Calculated properties

| Compound | Symmetry | Theory | Mean Bader charge (Rh) [e] | Mean Bader charge (Sn) [e] | Mean Bader charge (Sb) [e] |
|---|---|---|---|---|---|
| Rh₂SnSb | P2₁/m, #11 | r²SCAN | -0.58 | 0.64 | 0.53 |